DFT results

compound & space group & system & theory & remark & result \\
\hline
ordered ZnS0.5Se0.5 & P3m1, #156 & neutral vacant zinc site (next to 1 S and 3 Se), 36-atom cell, from the pure elements & MACE-MPA-0 (machine-learned potential) & - & formation energy 2.73 eV \\
AlGa2N3 & P3m1, #156 & neutral aluminum on the gallium site (site 1 of 4), 48-atom cell, from the pure elements & PBEsol & - & formation energy -1.78 eV \\
C2CaK2O6 & R-3m, #166 & strontium-for-potassium substitution, 25% Sr & revPBE+D3(BJ) & - & net spin moment of the cell 1 μB; largest spin moment on one atom 0.105 μB \\
InBP2 & R3m & Zn substituting for In, 25% Zn & PBE+D3(BJ) & - & density of states within about 0.4 eV of the Fermi level 0.139 states/eV per atom \\
GaSbTi & Fdd2, #43 & (100) surface, 3.9 Å film & rev-vdW-DF2 & - & density of states within about 0.2 eV of the Fermi level 0.657 states/eV per atom \\
Nb2O8VW & Cmm2, #35 & - & PET-OMat-S (machine-learned potential) & not the ground state; doubtful: it relaxed to a cell whose proportions differ from the given one's by over 8% & lowest optical phonon at the zone centre (negative if imaginary) -89.55 cm⁻¹ \\
ordered Ge0.125Si0.875 & R3m, #160 & - & PBE & - & computed widest gap near the Fermi level 0.534 eV; computed gap between filled and empty levels 0.534 eV \\
ordered Cd0.5Hg0.5Se0.5Te0.5 & P3m1, #156 & (11-20) surface, 4.6 Å film & r2SCAN & - & electron affinity 3.67 eV \\